Calculated properties

| crystal | space group | case | method | remark | result |
|---|---|---|---|---|---|
| AlCu2InO4 | C2/m | - | MACE-MPA-0 (machine-learned potential) | - | lowest zone-centre optic mode frequency (negative when imaginary) 81.26 cm^-1 |
| CaFe2HfO6 | R32 | - | PET-OMat-S (machine-learned potential) | - | lowest zone-centre optic mode frequency (negative when imaginary) -211.7 cm^-1 |
| Nb$_2$AsP | Imm2 | - | PET-OMAD-S (machine-learned potential) | - | lowest zone-centre optic mode frequency (negative when imaginary) 149.8 cm^-1 |
| Sc3InAl2N6 | P4mm | -0.8% biaxial strain in the (001) plane | PBE | - | lowest zone-centre optic mode frequency (negative when imaginary) 41.51 cm^-1 |
| RuAlO$_3$ | Pm$\bar{3}$m | - | MACE-MPA-0 (machine-learned potential) | not the ground state | lowest zone-centre optic mode frequency (negative when imaginary) -334.1 cm^-1 |
| rammelsbergite (nickel diarsenide) | Pnnm | +3.6% strain applied along the [010] axis | PET-OMat-S (machine-learned potential) | - | lowest zone-centre optic mode frequency (negative when imaginary) 117.3 cm^-1 |
| CsAu3Se2 | P-3m1 | -0.75% biaxial strain in the (10-10) plane | PBEsol | - | lowest zone-centre optic mode frequency (negative when imaginary) 36.10 cm^-1; mean clamped-ion dielectric constant 6.876; zero-frequency electronic refractive index (directional average) 2.622 |
| Cu3Au-type Ag$_3$Au | - | - | PBE | - | lowest zone-centre optic mode frequency (negative when imaginary) 92.68 cm^-1 |
| Pb$_6$Se$_3$TeS$_2$ | P2 | - | PET-OMat-S (machine-learned potential) | - | lowest zone-centre optic mode frequency (negative when imaginary) -40.36 cm^-1 |
| Cu$_3$Pt$_2$ | I4/mmm | - | SevenNet-0 (machine-learned potential) | doubtful: it relaxed to a cell whose proportions differ from the given one's by over 8% | lowest zone-centre optic mode frequency (negative when imaginary) 51.93 cm^-1 |
| ReWSe$_4$ | - | two-dimensional (2D) nanosheet | optB88-vdW | - | lowest zone-centre optic mode frequency (negative when imaginary) 96.05 cm^-1 |
| CuZrSi$_2$ | P4/nmm | -2% (001) biaxial strain | PBE | - | lowest zone-centre optic mode frequency (negative when imaginary) 140.4 cm^-1 |